Calculated properties

SevenNet-0+D3(BJ) (machine-learned potential) gives ordered Ba<sub>0.5</sub>Sr<sub>0.5</sub>SeO<sub>3</sub> (space group R-3, no. 148) an atomic volume of 18 A^3/atom. PBEsol predicts that Li<sub>6</sub>TePo<sub>2</sub> (space group Immm, no. 71) has a bulk modulus B<sub>0</sub> of 25 GPa. optPBE-vdW predicts that Cd2ZnSeTe2 (space group C222) has an average DOS within approximately ±0.2 eV of the Fermi level of 0.032 states/eV per atom. HSE06 gives MnGe<sub>2</sub>I<sub>6</sub> (space group C2/m, no. 12) a magnetic moment per atom of 0.6 μB/atom. r2SCAN gives MgY<sub>2</sub>Cu (space group P4mm, no. 99) a product of resistivity and electron mean free path in the ab plane of 10.59 10⁻¹⁶ Ω m² and an out-of-plane (c-axis) ρλ product of 9.653 10⁻¹⁶ Ω m². PBEsol predicts that Co<sub>2</sub>WSi<sub>2</sub> (space group Fmmm, no. 69) has an atomic volume of 12 A^3/atom. PET-MAD-S 1.6 (machine-learned potential) gives TaMo5 (space group C2/m) a bulk modulus B<sub>0</sub> of 177 GPa. HSE06 gives MoPbO<sub>2</sub> (space group C2/m, no. 12) a computed energy band gap of 0.0 eV. SOGGA gives RhPdCuAl (space group F-43m, no. 216) (at 6 gigapascals) an atomic volume of 13 A^3/atom. SevenNet-l3i5 (machine-learned potential) gives GaVO4 (space group P2/c) an atomic volume of 10 A^3/atom. PBEsol predicts that Rb5AuI4 (space group I4/mmm) (+1% biaxial strain in the (001) plane) has a minimum optical phonon frequency ω<sub>min</sub> at the Γ point (imaginary modes negative) of 13.07 cm⁻¹, an ε<sub>∞</sub> (isotropic average) of 2.989, a zero-frequency electronic refractive index (directional average) of 1.729 and an optical birefringence (extraordinary minus ordinary) of 0.000. HSE06 gives Sc<sub>2</sub>HfP<sub>2</sub> (space group Immm, no. 71) a computed energy band gap of 0.0 eV.